Calculated properties

an O vacancy near the interface of orthorhombic Hf0.5Zr0.5O2(100) on amorphous Al2O3 (0.0 Å into the amorphous Al2O3 from interface 1, at a site bonded to 2 Al + 1 Hf + 1 Zr) was studied in HSE06 (remark: one site in one model; shallow levels aren't counted; a lower structure may be missing), where its stable charge state with the Fermi level at the VBM of orthorhombic Hf0.5Zr0.5O2 equals 2 e and its favored charge state at E_F = E_C of orthorhombic Hf0.5Zr0.5O2 equals -1 e.
The reaction [C2H4S]H* + RuO4 → [C2H4S]ORuO2(OH)* at a full inhibitor layer of ethanethiol (bound by EtSH → C2H5S* + ½ H2; 6.1 per nm²) on bare Cu(111) slab (1.48 nm² surface unit cell) was studied in r2SCAN+rVV10 (remark: not checked against measurements; the adsorbed precursor is ionized, so this holds only at about one per cell), where its energy barrier with respect to the adsorbed state equals 1.08 eV.
Within LAK on r2SCAN geometries, an O atom (bonded to 1 In and 2 Ga; to 2 In and 2 Ga without the defect; 2.78 Å from the defect) at interstitial H (charge -1; as a hydroxyl; nearest metals Zn at 2.3 Å, Ga at 2.4 Å, Zn at 2.6 Å, Ga at 2.7 Å and Zn at 2.7 Å) in amorphous InGaZnO4 (remark: such values missed their lab check; a learned potential made the glass; the structure isn't a minimum in HSE06; it may ionize in a larger cell; metals trap two of the electrons, and in HSE06 such forms are almost never as stable as charge +1; includes a lasting rearrangement of the glass) is found to have a C_Q(¹⁷O) of 3.82 MHz.
An F atom (bonded to Si of the surface; one of 2 alike) of reacted MoF6 (split into F4Mo (on Co and Si) and 2 × F (on Si)) on adsorbate-free (111) surface of CoSi2 with Si/Co/Si as its top three atomic layers (at a coverage of 0.91/nm²) was studied in PBEsol ΔSCF on r2SCAN+rVV10 geometries (remark: not checked against measurements; other products may be lower), where its F 1s binding energy plus the adsorbate-free surface's work function minus the 1s binding energy of F bonded to Mo in gaseous MoF6 equals -3.16 eV.
the gas-phase dissociative electron attachment e⁻ + BMe(NMe2)2 → BMe(NMe2)⁻ + NMe2 was studied in B2GP-PLYP-D3(BJ)//ωB97X-D3(BJ) (remark: not checked against measurements), where its thermodynamic threshold (T = 0 K) equals 4.79 eV.
Within B3LYP-D4/C-PCM, the aqueous cleavage of the Si-N bond of Si(NH2)3-NHSi(OH)3 (a cluster model of silicon nitride) by F⁻ (3 further explicit waters, etchant at 1 mol/L, associative path) (remark: this method missed its lab check; ωB97M-V's Si-N barriers are far below those from measured etch rates) is found to have a ΔG(lower → upper point) at T = 25 °C using the barrier-determining pair from ωB97M-V of 58.5 kJ/mol.
Within transition-state theory on optB88-vdW//r2SCAN+rVV10, the reaction N-H* + Ru(EtCp)2 → N-Ru(EtCp)* + EtCpH (Ru(EtCp)2 = bis(ethylcyclopentadienyl)ruthenium) at a full inhibitor layer of benzotriazole (bound by benzotriazole + NH2* → C6H4N3* + NH3; 3.4 per nm²) on a-Si3N4 with 4.3 NH2/nm² and 4.3 NH/nm² (lateral cell area 1.16 nm², under 10 Pa of gas) (remark: not checked against measurements; a structure isn't fully relaxed; from a constrained structure, not a true saddle; its edge-sharing tetrahedra may be unusually reactive; one patch of a glass that a learned potential made; the final products' energy is unknown; the slab has a lower form; with estimated vibrations) is found to have a lg(r_net / s⁻¹) per site, competing pathways excluded, T = 150 °C of -65.5, a lg(r_net / s⁻¹) per site, competing pathways excluded, T = 250 °C of -53.2 and a lg(r_net / s⁻¹) per site, competing pathways excluded, T = 350 °C of -44.9.
Within ωB97M-V//r2SCAN+rVV10, WCl6 adsorbed on the hydroxylated monoclinic HfO2 (-111) surface (2.3 terminal OH/nm² and 2.3 bridging OH/nm²) (coverage 0.76 per nm², reacted: split into WCl5 (on Hf and O) and Cl (on Hf), 1 W-Cl bond opened) (remark: not checked against measurements; other products may be lower) is found to have an energy change on reactive adsorption of the gas-phase molecule (negative if exothermic) of -3.48 eV.
Pb on Al's site in alpha-Al2O3 (space group R-3c) (charge +1) was studied in PBEsol (partly with r2SCAN force constants) + T-matrix (remark: not checked against measurements; the defect's scattering is probably a little low; a weak resonance can come from the cell's size), where its resonant frequency of phonon–defect scattering equals 3.1 THz.
the gas-phase reaction GeH3(OMe) → GeH3 + OMe was studied in PBE0-D3(BJ), where its interatomic distance from germanium to the oxygen atom of the leaving ligand in the reactant equals 1.776 Å, its total bond order to the leaving ligand (Wiberg-Mayer analysis) equals 0.79, its relaxed bond stiffness (inverse compliance) of the bond being cleaved equals 381 N/m, its Bader fragment charge of the leaving ligand before dissociation equals -0.64 e and its electronic dissociation energy to unrelaxed fragments equals 364 kJ/mol.
a pair of neutral Rh and Te atoms in vacuum (μ < 0 if Te is δ−, lowest-energy electronic solution found) was studied in scalar-relativistic r2SCAN, where its electric dipole moment at an internuclear distance of 0.35 Å equals -2.90 D, its electric dipole moment at an internuclear distance of 0.4 Å equals -2.99 D, its electric dipole moment at an internuclear distance of 0.45 Å equals -3.01 D, its electric dipole moment at an internuclear distance of 0.5 Å equals -3.86 D, its electric dipole moment at an internuclear distance of 0.6 Å equals 2.62 D and its electric dipole moment at an internuclear distance of 0.7 Å equals 1.50 D.
Within HSE06 on r2SCAN geometries, an In atom (neighbours O at 2.08, 2.12, 2.14, 2.16 and 2.20 Å; nearest metal Zn at 3.10 Å; 2.26 Å from the defect) at an O vacancy (charge +1; the missing O was bonded to 1 In, 1 Ga and 1 Zn; nearest metals Ga at 1.6 Å, Zn at 1.7 Å, In at 2.3 Å, Zn at 3.4 Å and In at 3.5 Å) in amorphous phase of In-Ga-Zn-O with 5:1:3 cation stoichiometry (remark: not checked against measurements; a learned potential made the glass; it may ionize in a larger cell; this method's Ga and In couplings were 30 to 70% too small in two measured radicals; the isotropic part lacks core polarization; this form is never the stable one in HSE06) is found to have an a_iso(¹¹⁵In) of -26.5 MHz, a principal ¹¹⁵In hyperfine coupling constant of least magnitude of -18.8 MHz, a principal ¹¹⁵In hyperfine coupling constant of intermediate magnitude of -29.5 MHz and a largest-magnitude principal value of the ¹¹⁵In hyperfine tensor of -31.2 MHz.